Ni2Pt3Rh [Cmmm] by r²SCAN → plasma frequency 5.50 eV, rms Fermi velocity 3.93 ×10⁵ m/s, resistivity times mean free path 7.62 ×10⁻¹⁶ Ω m², lowest plasma frequency 5.27 eV, highest plasma frequency 5.77 eV, resistivity times mean free path along best axis 7.33 ×10⁻¹⁶ Ω m²
Ga9Mg2Y [P4/mmm] by r²SCAN → mean Bader charge (Y) 1.50 e, mean Bader charge (Mg) 1.59 e, mean Bader charge (Ga) -0.52 e
Ca2MgPt3Ge4 [P-4m2] by r²SCAN → bulk modulus 101 GPa
Mn2NbV [Fm-3m] by r²SCAN → absorption of a small sphere in water (400 to 700 nm) 11 μm²/μm³, absorption of a small sphere in water (700 to 1350 nm) 5.9 μm²/μm³
AgIr3O9 [P21/m] by r²SCAN → formation energy -0.60 eV per atom
Cr5IrRh6 [Immm] by r²SCAN → states at the Fermi level per eV per atom of its element (Cr 3d) 0.77, states at the Fermi level per eV per atom of its element (Rh 4d) 0.61, states at the Fermi level per eV per atom of its element (Ir 5d) 0.74
CuFe2Zn [Cmm2] by r²SCAN → volume 12.2 Å³ per atom
Rb2S3Sn [C2/m] by r²SCAN+rVV10 → mean Bader charge (Rb) 0.83 e, mean Bader charge (Sn) 1.55 e, mean Bader charge (S) -1.07 e